{"formula": "LiC4PN4F2", "sg": "Pbcm", "xc": "r2SCAN shifted to the HSE06 gap", "long-wavelength refractive index": 1.54, "electronic contribution to the dielectric constant": 2.37, "589 nm refractive index": 1.56, "long-wavelength birefringence": 0.060, "birefringence Δn at 589 nm": 0.064, "Abbe number (νd)": 46}